Simulation summary

Within DFT (PBE), Ni4AgCuIn2 (Pm) is found to have a density of states within about 0.4 eV of the Fermi level of 0.611 states/eV per atom.
Within SevenNet-0 (machine-learned potential), a neutral As vacancy in CaFe2PAs (I4mm) (25-atom simulation cell, with respect to the elemental phases) is found to have a formation energy of 2.52 eV.
Within DFT (PBEsol), a thin film exposing the (100) face of CaSi (around 11 angstroms thick, outermost calcium swapped out for barium) is found to have a mean distance to the nearest neighbour of 2.734 Å, a height between the outermost atoms of 9.652 Å and a distance from a replaced site to the nearest atom of the rest of the film of 3.128 Å.
Within PET-MAD-S 1.6 (machine-learned potential), neutral antisite Ge on the Sn sublattice in ordered Sn0.125Ge0.875 (Pmm2) (32-atom host supercell, Sn-rich regime) is found to have a formation energy of -0.15 eV.
Within DFT (PBE), a neutral O vacancy (site 1 of 2) in ordered Mg0.5Zn0.5SnO3 (R3) (40-atom simulation cell, with respect to the elemental phases) is found to have a formation energy of 3.68 eV.
Within DFT (PBE), a neutral Al vacancy in Hf6Al2CN (C2/m) (30-atom cell) is found to have a density of states within about 0.4 eV of the Fermi level of 0.598 states/eV per atom.
The (11-20) surface of In5NAs4 (R3m) (8.5 Å film) was studied in DFT (PBE), where its calculated smallest direct gap equals 0.603 eV.
Within DFT (PBEsol), Hg substituting for Zn in B2 YZn (Pm-3m) (1 in 16) is found to have a substitution energy of -0.52 eV.